Computed values

Cs3Ga2(AsO4)3 in Cm, no. 8 by r²SCAN -> average volume per atom 19.0 A^3/atom
cubic lead zirconate by r2SCANh -> magnetic moment per atom 0.00 Bohr magnetons per atom
ordered ZnTe0.5S0.5 in Cm, no. 8 by Boltzmann equation in r2SCAN -> relative coherence contribution to the lattice thermal conductivity at 300 K (r2SCAN) 1.00 %, ratio of largest to smallest principal lattice thermal conductivity at 300 K from the phonon Boltzmann equation at the r²SCAN level 1.27, minimum over directions of the lattice thermal conductivity κl at 300 K from r2SCAN Boltzmann transport 9.62 W m⁻¹ K⁻¹, mean phonon Γ/ω (r2SCAN, 300 K) 1.7 %, direction-averaged lattice contribution to the thermal conductivity at 300 K from Boltzmann transport theory at the r2SCAN level 10.90 W m⁻¹ K⁻¹
MgAl2Zr7N11 in Cm, no. 8, wavelength: 555, thickness: 200 by r²SCAN -> b* (yellowness/blueness) -20, chroma in the L*a*b* color space 20, solar absorption efficiency of a flat surface 61 %, visible light transmittance of a film 200 nm thick 10 %, width of the photon-energy range with indefinite permittivity 0.18 eV, reflectance difference between polarizations at 555 nm 3 points
NaTa3Ir3CuSnGeSb2 in R3m, no. 160, temperature: 300 by Boltzmann equation in PET-MAD, on a structure that the potential relaxed and DFT didn't -> coherence fraction κC/κL at 300 K (MLIP, BTE) 1.51 %, τ_4ph⁻¹/τ_tot⁻¹ for heat-carrying phonons at T = 300 K (machine-learned potential, Boltzmann equation) 5.0 %, phonon MFP at 50% of cumulative κL at 300 K from the Boltzmann transport equation with an MLIP 30.7 nm, phonon thermal conductivity along a at 300 K from the BTE with MLIP force constants 7.45 W m⁻¹ K⁻¹, κ_lat along the b axis at 300 K from the phonon Boltzmann equation with a machine-learned potential 7.45 W m⁻¹ K⁻¹, lattice contribution to the c-axis thermal conductivity at 300 K from Boltzmann transport theory with a machine learning potential (MLP) 1.93 W m⁻¹ K⁻¹
V2MoH(001) slab in I-4m2, no. 119 by r²SCAN -> workfunction 4.10 eV
ThNi2Si2 in P4/nmm, no. 129 by r²SCAN -> modulus of rigidity 89 GPa, modulus of elasticity in tension 226 GPa
Hf2ZrN4(100) slab in Fd-3m, no. 227 by r²SCAN -> surface energy per unit area 1.33 J m-2
Tl2Ta4O11 in C2/c, no. 15 by r²SCAN -> average volume per atom 12.7 A^3/atom
SrThOs4B4 in F222, no. 22 by Meep, on r2SCAN -> dense-line contrast of the mask 97.1 %, two-pitch best-focus delta of the mask 5.9 nm
PbLa4SnS8 in I-4, no. 82 by r²SCAN -> magnetic moment per atom 0.00 Bohr magnetons per atom
GaHfNbO6 in I-4 by r²SCAN -> average volume per atom 11.4 A^3/atom